First-principles data

According to PBE, a (001)-oriented Ca$_2$La$_7$In$_3$N$_3$ surface [No. 65] has a surface energy γ of 0.78 J m⁻².
At the r2SCAN level, a (221)-oriented B2 MgAu surface shows a surface energy γ of 1.03 J m⁻².
At the r²SCAN+rVV10 level, a (001)-oriented K$_5$Ru$_4$Zn$_2$As$_6$ surface [No. 139] shows a surface energy γ of 0.17 J m⁻².
According to r²SCAN+rVV10, the (11-29) surface of MgGaCl3 [R-3] (remark: perhaps lowered by a distortion) has a surface energy γ of 0.20 J m⁻².
At the r²SCAN+rVV10 level, a (20-21)-oriented PtB surface [No. 194] shows a surface energy γ of 0.91 J m⁻².
According to PBE, a (101)-oriented L10 PtCd surface has a surface energy γ of 0.99 J m⁻².
At the r2SCAN level, the (001) surface of Mg2Pt [Fddd] shows a surface energy γ of 1.14 J m⁻².
According to r2SCAN, a (210)-oriented TaON surface [No. 198] (remark: perhaps lowered by a distortion) has a surface energy γ of 0.69 J m⁻².
At the r²SCAN+rVV10 level, the (10-13) surface of LuAuSn [P-6m2] shows a surface energy γ of 1.35 J m⁻².
At the r2SCAN level, a (001)-oriented BaRh$_2$B$_2$ surface [No. 139] (differently terminated) shows a surface energy γ of 1.16 J m⁻².
At the r²SCAN+rVV10 level, the (001) surface of Cs2PdPt2O4 [C2/m] shows a surface energy γ of 0.21 J m⁻².
According to PBE, a (0001)-oriented CsLa$_2$Au$_3$Si$_3$ surface [No. 187] (differently terminated) has a surface energy γ of 0.51 J m⁻².
At the r²SCAN+rVV10 level, the (211) surface of RhSn [Pm-3m] shows a surface energy γ of 0.92 J m⁻².
According to r²SCAN+rVV10, a (10-12)-oriented Ba$_3$(BO$_3$)As surface [No. 194] has a surface energy γ of 0.80 J m⁻².
According to r²SCAN+rVV10, a (105)-oriented Ac$_2$PoO$_2$ surface [No. 139] has a surface energy γ of 0.88 J m⁻².
At the PBE level, a (211)-oriented LiAu$_3$ surface [No. 221] shows a surface energy γ of 0.87 J m⁻².
According to r2SCAN, a (10-10)-oriented MoB$_2$P$_4$ surface [No. 186] has a surface energy γ of 2.09 J m⁻².
At the PBE level, a (100)-oriented L12 VCo$_3$ surface (spin polarization neglected) shows a surface energy γ of 3.14 J m⁻².
According to r²SCAN+rVV10, a (001)-oriented Hf$_2$Pd surface [No. 139] has a surface energy γ of 2.06 J m⁻².
At the r2SCAN level, a (111)-oriented BaPt$_2$ surface [No. 227] shows a surface energy γ of 0.90 J m⁻².
According to r2SCAN, the (0001) surface of YSF [R-3m] (another cut) (remark: may be polar) has a surface energy γ of 1.48 J m⁻².
According to r2SCAN, a (310)-oriented OsAl surface [No. 221] has a surface energy γ of 2.83 J m⁻².
According to PBE, a (0001)-oriented LaZrRe$_4$ surface [No. 164] has a surface energy γ of 1.26 J m⁻².
At the r²SCAN+rVV10 level, a (0001)-oriented BaThAu$_4$ surface [No. 191] (differently terminated) shows a surface energy γ of 0.95 J m⁻².
According to r2SCAN, a (101)-oriented Cu$_2$Ge$_5$Te$_4$Se$_8$ surface [No. 82] has a surface energy γ of 0.43 J m⁻².
At the r2SCAN level, a (11-20)-oriented La$_3$Ni$_2$IrAl$_3$ surface [No. 189] (spin polarization neglected) shows a surface energy γ of 1.14 J m⁻².
At the LDA level, the (130) surface of NaSrPd4 [Cmmm] shows a surface energy γ of 1.18 J m⁻².
According to r2SCAN, a (110)-oriented USi$_3$ surface [No. 221] has a surface energy γ of 1.74 J m⁻².
According to r²SCAN+rVV10, the (01-11) surface of CaAlGeH [P3m1] (remark: may be polar) has a surface energy γ of 1.23 J m⁻².
At the r²SCAN+rVV10 level, the (0001) surface of Pd3Pb4 [P-3m1] shows a surface energy γ of 0.54 J m⁻².
According to PBE, a (100)-oriented RuO$_2$ surface [No. 136] has a surface energy γ of 1.35 J m⁻².
At the r²SCAN+rVV10 level, a (100)-oriented NbSn$_3$ surface [No. 64] shows a surface energy γ of 0.62 J m⁻².